{"formula": "β-strontium orthosilicate", "sg": "P21/c", "xc": "r2SCAN", "isotropic average of the static dielectric tensor": 12.3, "average polar optical phonon (POP) energy [meV]": 51, "⟨ħω_ph⟩ [meV]": 46}
{"formula": "Nb2Se9", "sg": "P-1", "xc": "r2SCAN+rVV10", "mean Nb on-site force constant [N/m]": 341, "mean Se on-site force constant [N/m]": 134}
{"formula": "Ga2Mg3Se6", "sg": "R3", "case": "evaluated at temperature T = 600 K", "xc": "r2SCAN+rVV10", "median free path ℓ of the phonons that carry heat [nm]": 38, "median speed of heat-carrying phonons [km s⁻¹]": 1.8, "median relaxation time of heat-carrying phonons [ps]": 19}
{"formula": "PdNa2Se2", "sg": "Cmc21", "xc": "r2SCAN", "remark": "signs depend on the cell's orientation", "Pockels coefficient r51 [pm/V]": -4.07, "Pockels coefficient r33 [pm/V]": 1.81, "Pockels coefficient r13 [pm/V]": -1.76, "Pockels coefficient r42 [pm/V]": 0.81, "Pockels coefficient r23 [pm/V]": -0.33}
{"formula": "HfY15O24", "sg": "C2", "xc": "r2SCAN", "total DOS at the Fermi energy calculated with SOC [per eV per atom]": 0.11, "cohesive energy Ec including the spin-orbit interaction [eV per atom]": 7.21}
{"formula": "AlAgSi3O8", "sg": "P-1", "xc": "r2SCAN", "mass-specific isochoric heat capacity at 298 K [J/g·K]": 0.594}
{"formula": "2H-elemental silver", "xc": "r2SCAN", "electrical resistivity along the a axis at room temperature [μΩ-cm]": 2.0, "c-axis resistivity at room temperature [μΩ-cm]": 1.9, "experiment": "Ag (Fm-3m): resistivity 1.6 μΩ cm (300 K); Ag (cubic, Fm-3m): resistivity 1.59 μΩ cm (293 K)"}
{"formula": "Cr2GaBiS6", "sg": "P21/m", "case": "evaluated at temperature T = 600 K", "xc": "r2SCAN", "median group velocity of heat-carrying phonons along the direction of highest thermal conductivity [km s⁻¹]": 1.8, "median lifetime of heat-carrying phonons along the direction of highest thermal conductivity [ps]": 6.0}
{"formula": "Na2CrF4", "sg": "P21/c", "xc": "r2SCAN+U and HSE06", "ε∞": 2.02, "ionic part of the relative permittivity": 4.00, "RI": 1.42, "optical anisotropy Δn": 0.036, "reflectance in the transparent region below the gap": 0.030, "electronic polarizability αe [Å³ per formula unit]": 5.38}
{"formula": "ThCa2Si8O20", "sg": "I422", "xc": "r2SCAN", "remark": "signs depend on the cell's orientation", "optical-phonon contribution to the Pockels tensor element r41 [pm/V]": 0.25}
{"formula": "A15 W3Si", "xc": "r2SCAN", "superconducting pairing gap [meV]": 0.14, "London penetration depth λL [nm]": 39, "superconducting coherence length [nm]": 780, "γ (with electron-phonon mass enhancement) [mJ/(K² mol of formula units)]": 5.2, "DOS at EF summed over both spin channels [per eV per atom]": 0.38, "plasma frequency [eV]": 6.0}
{"formula": "delafossite copper(I) aluminate", "sg": "R-3m", "case": "n-type conduction", "xc": "r2SCAN+SOC", "Seebeck coefficient at room temperature and a carrier concentration of 1e+18 cm⁻³ [μV K⁻¹]": -477, "Seebeck coefficient at room temperature and a carrier concentration of 1e+19 cm⁻³ [μV K⁻¹]": -282, "Seebeck coefficient at room temperature and a carrier concentration of 1e+20 cm⁻³ [μV K⁻¹]": -113, "Seebeck coefficient at room temperature and a carrier concentration of 1e+21 cm⁻³ [μV K⁻¹]": -32}
{"formula": "BaB2O4 (barium borate)", "sg": "R3c", "case": "valence-band holes", "xc": "r2SCAN+SOC", "remark": "The holes are so heavy that they may hop rather than move in bands, which the calculation assumes", "(S²σ/τ)_max at room temperature [×10¹⁰ W/(m K² s)]": 4.9, "(S²σ/τ)_max at T = 600 K [×10¹⁰ W/(m K² s)]": 3.8, "(S²σ/τ)_max at T = 900 K [×10¹⁰ W/(m K² s)]": 3.3}
{"formula": "Sr6Se5S", "sg": "C2/m", "case": "electrons", "xc": "r2SCAN+SOC", "Seebeck coefficient at room temperature and a carrier concentration of 1e+18 cm⁻³ [μV K⁻¹]": -492, "Seebeck coefficient at room temperature and a carrier concentration of 1e+19 cm⁻³ [μV K⁻¹]": -296, "Seebeck coefficient at room temperature and a carrier concentration of 1e+20 cm⁻³ [μV K⁻¹]": -122, "Seebeck coefficient at room temperature and a carrier concentration of 1e+21 cm⁻³ [μV K⁻¹]": -28}
{"formula": "half-Heusler BiNiSc", "case": "evaluated at temperature T = 600 K", "xc": "r2SCAN", "cubic anharmonicity of the forces at classical thermal amplitudes as a percentage of the harmonic term": 22, "percentage contribution of four-phonon processes to the scattering of heat-carrying phonons": 10, "coherences' conductivity κC as a percentage of total lattice thermal conductivity": 1}
{"formula": "NaLi2AsO4", "sg": "Pmn21", "xc": "r2SCAN", "cell volume per atom [Å³/atom]": 11}